TaWS3Se in P3m1 by rev-vdW-DF2 → DOS near EF (about ±0.4 eV) 0.344 states/eV per atom
ordered Hf0.25Zr0.75Mn2 in P3m1 by GGA-PBE → DOS near EF (about ±0.4 eV) 1.243 states/eV per atom, spin polarization ratio near the Fermi energy 14.88 %, highest spin moment of any atom 1.030 μB
ordered ZrGe0.75Sn0.25 in P3m1, under +2.4% of biaxial strain in the (0001) plane (on the ordered crystal's own axes) by GGA-PBEsol → DOS near EF (about ±0.4 eV) 0.771 states/eV per atom
Sb in Im-3m by GGA-PBE (remark: doubtful) → DOS near EF (about ±0.4 eV) 0.617 states/eV per atom
Co3TaTi2 in Cm, Nb_Ta (11-fold site), 16.7% Nb by r2SCAN+rVV10 → DOS near EF (about ±0.4 eV) 0.888 states/eV per atom
Ni2CoSi6 in Immm, Ge_Si (next to 2 Co and 2 Ni), 16.7% Ge by WC → DOS near EF (about ±0.4 eV) 0.223 states/eV per atom
Zr2CN in P4/mmm, Vac_Zr^{0} (next to 6 N), 48-atom cell by GGA-PBE → DOS near EF (about ±0.4 eV) 0.216 states/eV per atom
PbGe in P3m1, Sb_Pb (site 1 of 3), 1 in 12 by GGA-PBE → DOS near EF (about ±0.4 eV) 0.441 states/eV per atom
YBaCuFeO5 in P4mm, N substituting for O (5-fold site), 20% N by GGA-PBEsol → DOS near EF (about ±0.4 eV) 0.304 states/eV per atom, spin polarization ratio near the Fermi energy 15.52 %, total magnetic moment per cell 3.142 μB, highest spin moment of any atom 2.155 μB
MoTaS4 in P-6m2, As_S (next to 3 Ta), 25% As by rev-vdW-DF2 → DOS near EF (about ±0.4 eV) 0.281 states/eV per atom
WTaSe2Te2 in P3m1, Sb_Te (next to 3 Ta), 1 in 8 by r2SCAN+D3(BJ) (remark: doubtful: the average over energy may be far from the value at the Fermi level itself, and can even change the other way) → DOS near EF (about ±0.4 eV) 0.359 states/eV per atom
Al5Mo in R-3c by LAK → DOS near EF (about ±0.4 eV) 0.235 states/eV per atom
Ta3NbC4 in P-6m2, neutral Ta-on-Nb antisite, 32-atom cell by MS2 → DOS near EF (about ±0.4 eV) 0.384 states/eV per atom
SnGe3 in P3m1, P substituting for Sn, 25% P by DFT-LDA → DOS near EF (about ±0.4 eV) 0.229 states/eV per atom
SbI4 in Imma by PBE+D3(BJ) (remark: doubtful) → DOS near EF (about ±0.4 eV) 0.699 states/eV per atom
Pd3P in Pnma, Te substituting for P, 1 in 8 by GGA-PBEsol → DOS near EF (about ±0.4 eV) 0.386 states/eV per atom
Zr2AgCuSi4 in P-4m2, Cd substituting for Ag, 1 in 4 by GGA-PBEsol → DOS near EF (about ±0.4 eV) 0.314 states/eV per atom
NbTaVC3 in P3m1, neutral antisite vanadium on the Nb sublattice, 24-atom cell by DFT-LDA → DOS near EF (about ±0.4 eV) 0.412 states/eV per atom
MoW2NbSe8 in P-6m2, Bi_W, 12.5% Bi by r²SCAN → DOS near EF (about ±0.4 eV) 0.302 states/eV per atom
WSiC2 in P6_3mc, Bi_Si, 25% Bi by r²SCAN → DOS near EF (about ±0.4 eV) 0.299 states/eV per atom
Y2Sc2Si3 in P-6m2, neutral Y vacancy (3-fold site), 28-atom cell by r²SCAN → DOS near EF (about ±0.4 eV) 0.505 states/eV per atom
Mn2CdS4 in Fd-3m by PW91 (remark: not the ground state) → DOS near EF (about ±0.4 eV) 0.471 states/eV per atom, spin polarization ratio near the Fermi energy 78.63 %, highest spin moment of any atom 3.804 μB
ordered Co2Si0.5Ge0.5 in Pmc2_1, Fe_Co (next to 8 Co, 3 Ge and 2 Si), 6.25% Fe by GGA-PBEsol → DOS near EF (about ±0.4 eV) 1.031 states/eV per atom, spin polarization ratio near the Fermi energy -13.76 %, total magnetic moment per cell 6.191 μB, highest spin moment of any atom 1.370 μB
MoTiS2Se2 in P-6m2, Mo_Ti^{0}, 24-atom cell by PBE+D3(BJ) → DOS near EF (about ±0.4 eV) 0.433 states/eV per atom
Ru2TaHfO8 in C2/m by GGA-PBEsol → DOS near EF (about ±0.4 eV) 0.622 states/eV per atom, spin polarization ratio near the Fermi energy -20.95 %, highest spin moment of any atom 0.454 μB
AgO in P4_2/mmc by GGA-PBE → DOS near EF (about ±0.4 eV) 0.497 states/eV per atom
Ni3PtSi4 in P4mm, Co_Ni (site 2 of 3), 8.33% Co by WC → DOS near EF (about ±0.4 eV) 0.251 states/eV per atom
ordered Hf0.25Zr0.75N in Cmmm, Bi_Hf, 1 in 4 by r²SCAN → DOS near EF (about ±0.4 eV) 0.314 states/eV per atom
PdPtIr2Si4 in Pm by GGA-PBEsol → DOS near EF (about ±0.4 eV) 0.190 states/eV per atom
rhombohedral NiS by GGA-PBEsol → DOS near EF (about ±0.4 eV) 0.512 states/eV per atom
NbHf3O8 in Pmm2 by GGA-PBE (remark: doubtful) → DOS near EF (about ±0.4 eV) 0.303 states/eV per atom
WMoTe4 in Pm by optB88-vdW → DOS near EF (about ±0.4 eV) 0.334 states/eV per atom